DFT results

At the r²SCAN level, the inner-shell 2p electrons of Mg atoms in MgZn7O8 in Cm (reference: magnesium, in space group 194) shows a binding energy E_B (E_VBM = 0) of 48.03 eV, a BE shift of -1.47 eV, an initial-state contribution to the core-level shift of -3.57 eV and a relaxation contribution to the binding energy shift of 2.10 eV.

At the HSE06 level, the inner-shell 2p3/2 electrons of V atoms in barium pyrovanadate in P-1 shows a binding energy E_B (E_VBM = 0) of 513.83 eV.

According to HSE06, the inner-shell 1s electrons of O atoms in Sr3Cu3(PO4)4 in P2_1/c has a binding energy E_B (E_VBM = 0) of 527.93 eV.

At the HSE06 level, the inner-shell 3d5/2 electrons of Cs atoms in CsFe2S3 in Cmcm shows a binding energy E_B (E_VBM = 0) of 719.01 eV.

At the r²SCAN level, the inner-shell 3d electrons of Sn atoms in chalcopyrite zinc tin arsenide in I-42d (reference: white tin, in space group 141) shows a binding energy E_B (E_VBM = 0) of 485.63 eV, a BE shift of 0.73 eV, an initial-state contribution to the core-level shift of 0.18 eV and a relaxation contribution to the binding energy shift of 0.55 eV.

At the HSE06 level, the S 2p3/2 core level of Sb8Se3S9 in P-1 shows a binding energy E_B (E_VBM = 0) of 160.35 eV.

At the HSE06 level, the inner-shell 2p3/2 electrons of Si atoms in MgSiAsP in Cc shows a binding energy E_B (E_VBM = 0) of 99.58 eV.

At the HSE06 level, the inner-shell 3d5/2 electrons of Nb atoms in Sr2TmNbO6 in Imm2 shows a binding energy E_B (E_VBM = 0) of 203.14 eV.

According to HSE06, the As 3d5/2 core level of CaMg2As2 in P-3m1 has a binding energy E_B (E_VBM = 0) of 39.31 eV.

According to r²SCAN, the Sr 3d core level of SrNi2S4 in P21/m (reference: strontium, in space group 225) has a binding energy E_B (E_VBM = 0) of 133.29 eV, a BE shift of -0.91 eV, an initial-state contribution to the core-level shift of -1.85 eV and a relaxation contribution to the binding energy shift of 0.95 eV.

At the HSE06 level, the inner-shell 2p3/2 electrons of Fe atoms in grattarolaite (Fe3O3(PO4)) shows a binding energy E_B (E_VBM = 0) of 706.92 eV.

According to r²SCAN, the inner-shell 1s electrons of O atoms in Ba5Ta4O15 in P-3m1 (reference: IrO2, in space group 136) has a binding energy E_B (E_VBM = 0) of 527.78 eV, a BE shift of -2.22 eV, an initial-state contribution to the core-level shift of -3.63 eV and a relaxation contribution to the binding energy shift of 1.42 eV.

According to HSE06, the inner-shell 1s electrons of O atoms in perovskite gadolinium scandate has a binding energy E_B (E_VBM = 0) of 526.03 eV.

According to HSE06, the inner-shell 3d5/2 electrons of Te atoms in rock-salt barium telluride in Fm-3m has a binding energy E_B (E_VBM = 0) of 568.02 eV.

At the HSE06 level, the inner-shell 3d5/2 electrons of Sr atoms in monoclinic strontium orthosilicate shows a binding energy E_B (E_VBM = 0) of 129.66 eV.

According to r²SCAN, the O 1s core level of Pb3O4 in P42/mbc (reference: IrO2, in space group 136) has a binding energy E_B (E_VBM = 0) of 528.07 eV, a BE shift of -1.93 eV, an initial-state contribution to the core-level shift of -2.58 eV and a relaxation contribution to the binding energy shift of 0.65 eV.

According to r2SCAN+U, the inner-shell 1s electrons of O atoms in CaV4O9 in P4/n has a binding energy E_B (E_VBM = 0) of 529.69 eV.

At the HSE06 level, the inner-shell 2p3/2 electrons of S atoms in platinum(II) sulfide in P4_2/m shows a binding energy E_B (E_VBM = 0) of 161.72 eV.

At the r²SCAN level, the inner-shell 3d electrons of Ba atoms in Ba3Lu2O6 in I4/mmm (reference: barium, in space group 229) shows a binding energy E_B (E_VBM = 0) of 778.49 eV, a BE shift of -2.01 eV, an initial-state contribution to the core-level shift of -3.77 eV and a relaxation contribution to the binding energy shift of 1.77 eV.

According to r²SCAN, the O 1s core level of WO3 in Pbcn (reference: IrO2, in space group 136) has a binding energy E_B (E_VBM = 0) of 528.18 eV, a BE shift of -1.82 eV, an initial-state contribution to the core-level shift of -2.98 eV and a relaxation contribution to the binding energy shift of 1.16 eV.

According to r²SCAN, the inner-shell 3d electrons of Zr atoms in ZrVO4 in P2/c (reference: zirconium, in space group 194) has a binding energy E_B (E_VBM = 0) of 181.42 eV, a BE shift of 2.62 eV, an initial-state contribution to the core-level shift of 0.90 eV and a relaxation contribution to the binding energy shift of 1.72 eV.

According to HSE06, the inner-shell 2p3/2 electrons of S atoms in Ag2GeS3 in Cmc2_1 has a binding energy E_B (E_VBM = 0) of 160.97 eV.

According to r²SCAN, the inner-shell 1s electrons of N atoms in InAl3N4 in Cm (reference: TiN, in space group 225) has a binding energy E_B (E_VBM = 0) of 395.20 eV, a BE shift of -1.97 eV, an initial-state contribution to the core-level shift of -3.16 eV and a relaxation contribution to the binding energy shift of 1.19 eV.

At the HSE06 level, the inner-shell 2p3/2 electrons of S atoms in sulvanite-type copper tantalum sulfide in P-43m shows a binding energy E_B (E_VBM = 0) of 160.93 eV.

At the HSE06 level, the Al 2p3/2 core level of Al2SbAs in P-4m2 shows a binding energy E_B (E_VBM = 0) of 72.94 eV.

At the r²SCAN level, the inner-shell 1s electrons of N atoms in rhombohedral beta-copper(I) thiocyanate (reference: TiN, in space group 225) shows a binding energy E_B (E_VBM = 0) of 398.56 eV, a BE shift of 1.39 eV, an initial-state contribution to the core-level shift of 0.01 eV and a relaxation contribution to the binding energy shift of 1.38 eV.

According to r²SCAN, the O 1s core level of BaTiO3 in Amm2 (reference: IrO2, in space group 136) has a binding energy E_B (E_VBM = 0) of 527.64 eV, a BE shift of -2.36 eV, an initial-state contribution to the core-level shift of -3.47 eV and a relaxation contribution to the binding energy shift of 1.11 eV.

At the HSE06 level, the Zn 2p3/2 core level of brannerite-type ZnV2O6 in C2/m shows a binding energy E_B (E_VBM = 0) of 1016.17 eV.

According to HSE06, the inner-shell 3d5/2 electrons of Ge atoms in hexagonal GST124 in R-3m has a binding energy E_B (E_VBM = 0) of 29.40 eV.

At the r²SCAN level, the inner-shell 1s electrons of O atoms in 2H-YCuO2 (reference: IrO2, in space group 136) shows a binding energy E_B (E_VBM = 0) of 529.36 eV, a BE shift of -0.64 eV, an initial-state contribution to the core-level shift of -2.15 eV and a relaxation contribution to the binding energy shift of 1.52 eV.

At the HSE06 level, the inner-shell 1s electrons of O atoms in La2MoO6 in I-42m shows a binding energy E_B (E_VBM = 0) of 526.47 eV.

At the r²SCAN level, the inner-shell 1s electrons of O atoms in Ca2CrNbO6 in P2_1/c (reference: IrO2, in space group 136) shows a binding energy E_B (E_VBM = 0) of 529.03 eV, a BE shift of -0.97 eV, an initial-state contribution to the core-level shift of -2.22 eV and a relaxation contribution to the binding energy shift of 1.25 eV.